Computed values

compound & space group & functional & remark & formation energy [eV atom⁻¹] \\
\hline
orthorhombic AlCoV$_{2}$ & Immm, #71 & r2SCAN & - & -0.3 \\
UPt2In & I4/mmm & MACE-MPA-0 (machine-learned potential) & - & -0.6 \\
tetragonal Co$_{2}$P$_{2}$Zr & I4/mmm, #139 & HSE06 & doubtful: it includes the strain energy of another functional's geometry & -0.9 \\
KBrF2 & R-3m & PBEsol & - & -1.8 \\
monoclinic MnN$_{2}$O$_{8}$Sr$_{2}$ & C2/m, #12 & HSE06 & - & -1.3 \\
trigonal Hf$_{3}$Se$_{2}$Te$_{4}$ & P$\bar{3}$m1, #164 & optB88-vdW & - & -1.1 \\
monoclinic AgGaMg$_{2}$SeTe$_{3}$ & Cm, #8 & r²SCAN+D3(BJ) & doubtful: it includes the strain energy of another functional's geometry & -0.7 \\
cubic NbTiZn$_{4}$ & F$\bar{4}$3m, #216 & LDA & doubtful: it includes the strain energy of another functional's geometry & -0.2 \\